formula, case, theory, remark, energy relative to adsorbed O [eV]
interstitial O in the subsurface of Ni/Si-terminated NiSi(111), "axes b < a < c, the most weakly bound atom of an adsorbed layer of 5.2 O atoms/nm² (4 per cell), with the others left on the surface, most stable site 2.15 to 4.3 Å deep", RPBE on rescaled rev-vdW-DF2 geometries, "the same calculation in rev-vdW-DF2 missed its lab check on pure metals; the layer reconstructs the surface, and other reconstructions may be lower", 2.64